| Formula | Case | Functional | Remark | Result |
|---|---|---|---|---|
| reaction Ru(dmbd)(CO)3* → Ru(CO)3* + dmbd* on Ru(10-15) | dmbd: 2,3-dimethylbutadiene | RPBE//rev-vdW-DF2 | this method puts whole depositions too far uphill | energy of reaction with all species adsorbed separately -1.89 eV |
| bare Mo(110) | reaction MoO2Cl2 → MoO2Cl* + Cl* at a full inhibitor layer of ethanol (bound by EtOH → C2H5O* + ½ H2; 5.9 per nm²), less one molecule per cell,, 1.54 nm² cell | optB88-vdW//r²SCAN+rVV10 | not checked against measurements; the reference layer relaxed to a lower form | reaction energy before product desorption, relative to the separated reactants -3.91 eV |